{"compound": "Lu2YLaO6", "space_group": "P4/mmm", "system": "at 1.5 GPa", "method": "r2SCAN", "atomic volume [Å3/atom]": 14.7}
{"compound": "ordered Ge0.25Si0.75C", "space_group": "Cm", "method": "PET-MAD-S 1.6 (machine-learned potential)", "atomic volume [Å3/atom]": 11.2}
{"compound": "CaBe2Ge2-type Pt2SrAs2", "method": "PET-OMat-S (machine-learned potential)", "atomic volume [Å3/atom]": 20.5}
{"compound": "ordered Sn0.2Si0.3Ge0.5", "space_group": "I-4m2", "system": "+1.2% biaxial strain in the (001) plane", "method": "GFN1-xTB (tight binding)", "atomic volume [Å3/atom]": 25.1}